Computed values

crystal	space group	functional	computed E_gap [eV]
Sr3IrO6	P21/c	HSE06	2.0
ordered Mg0.5Cd0.5GeP2	I-4	evGW0	2.3
BaSb3	C2/m	r2SCAN	0.0
NaBeAs	P63/mmc	HSE06	2.0